copper dialuminide [I4/mcm, no. 140], Ar on Al's site near Al on Cu's site by r2SCAN + defect scattering theory (remark: not checked against measurements) -> residual resistivity in the dilute limit (averaged over directions) 13.3 μΩ cm per at.%, residual resistivity in the dilute limit (along a) 14.3 μΩ cm per at.%, residual resistivity in the dilute limit (along c) 11.3 μΩ cm per at.%